P6422 TaSi2(0001) on I4mm BaSrTi2O6(110) [perovskite (100)] was studied in r2SCAN+rVV10, where its shortest distance across equals 1.75 Å and its interface dipole equals -0.190 eV.

a PtGe (101)/rhombohedral Al2O3 (01-12) stack was studied in r2SCAN+rVV10, where its shortest distance across equals 1.96 Å and its interface dipole equals 0.669 eV.

Within r2SCAN+rVV10, a ZnWO4 (110)/trigonal GeO2 (10-11) stack is found to have a shortest distance across of 1.74 Å.

Within r2SCAN+rVV10, Fm-3m TiN(100) on P63/m Nb3Te4(10-10) is found to have a shortest distance across of 2.17 Å.

Within r2SCAN+rVV10, a NdCd (100)/SrTiN2 (001) stack is found to have a shortest distance across of 2.45 Å and an interface dipole of 1.77 eV.

Within r2SCAN+rVV10, a HfTe2 (0001)/BeTe (111)A stack, coincidence cell 3 is found to have a shortest distance across of 2.59 Å and an interface dipole of 0.0473 eV.

Within r2SCAN+rVV10, a PbSe (100)/In2O3 (100) stack is found to have a shortest distance across of 2.23 Å.

Within r2SCAN+rVV10, an Ir (111)/MgO2H2 (0001) stack is found to have a shortest distance across of 2.56 Å and an interface dipole of 1.22 eV.

Pm-3n W(110) on F-43m SiGe(110) was studied in r2SCAN+rVV10, where its shortest distance across equals 2.41 Å and its interface dipole equals -0.858 eV.

a trigonal La2O3 (0001)/Si (111) stack was studied in r2SCAN+rVV10, where its shortest distance across equals 1.69 Å.

a W2B (001)/WO3 (001) stack was studied in r2SCAN+rVV10, where its shortest distance across equals 2.09 Å and its interface dipole equals -0.371 eV.

a Pd7Se2 (10-1)/MgSb2O6 (001) stack was studied in r2SCAN+rVV10, where its shortest distance across equals 1.82 Å and its interface dipole equals -1.21 eV.

an Ag (111)/4H SiC (11-20) stack, coincidence cell 2 was studied in r2SCAN+rVV10, where its shortest distance across equals 2.25 Å and its interface dipole equals -0.617 eV.

Within r2SCAN+rVV10, a LaCu2 (0001)/AlN (11-20) stack, coincidence cell 2 is found to have a shortest distance across of 2.40 Å and an interface dipole of -1.12 eV.

Within r2SCAN+rVV10, an Au (111)/Cs2ZrCl6 (111) stack is found to have a shortest distance across of 3.24 Å and an interface dipole of 0.844 eV.

Fm-3m Pt(110) on Pnma PbBr2(001), fit 2 was studied in r2SCAN+rVV10, where its shortest distance across equals 2.44 Å and its interface dipole equals 0.526 eV.